r²SCAN predicts that Ag2Al2Te3S (C2) has a clamped-ion permittivity ε∞ computed with the r2SCAN functional of 7.10.
HSE06 gives PbSi2O5 (No. 52) a calculated bandgap of 5.42 eV.
r²SCAN gives Hf3Pd2Te (No. 139) (remark: the magnetic order is undecided) a magnetic moment per atom of 0.00 μB per atom.
r²SCAN predicts that CuVMo3S8 (No. 58) has a shear modulus of elasticity of 39 GPa and a Young's modulus of 99 GPa.